Simulation summary

Compound  Functional  Ge-P distance (new bond in the first product) [Å]  Ge-P Mayer bond order (new bond in the first product)  Hirshfeld charge on the Ge in the first product [e]  H-H distance (new bond in the second product) [Å]  H-H Mayer bond order (new bond in the second product)
GeH₄ + PH₃ → GeH₃PH₂ + H₂ (gas-phase protonolysis)  ωB97X-D3(BJ)  2.31  1.02  0.22  0.76  1.00